First-principles data

Crystal; Space group; Case; Theory; Remark; Result
HfSi2; Cmcm; N–vacancy complex (N_i–V_Si), vacancy at the Si 4c site, NN shell Si at 2.39 Å; LAK + defect scattering theory; not checked against measurements; direction-averaged residual resistivity per atomic percent in the dilute limit 58.1 μΩ cm per at.%
CoSi2; Fm-3m; Pt on Co's site near Co on Si's site; RPBE + defect scattering theory; not checked against measurements; specific residual resistivity (dilute limit) 24.1 μΩ cm per at.%
Al8Mo3; C2/m; interstitial N next to a vacancy of Al, vacancy on the 4i Al site whose nearest neighbor is Al at 2.65 Å, cell with β = 101°; RPBE + defect scattering theory; "not checked against measurements; only the initial slope, as a whole at.% may add far less"; direction-averaged residual resistivity per atomic percent in the dilute limit 1630 μΩ cm per at.%
Al3V; I4/mmm; interstitial N next to a vacancy of Al, vacancy on the 4d Al site, D022 structure; PBEsol + defect scattering theory; "not checked against measurements; only the initial slope, as a whole at.% may add far less"; direction-averaged residual resistivity per atomic percent in the dilute limit 132 μΩ cm per at.%
RuAl; Pm-3m; reconfigured defect derived from N substituting for Al; LAK + defect scattering theory; "not checked against measurements; a host atom left its site as it relaxed"; specific residual resistivity (dilute limit) 16.0 μΩ cm per at.%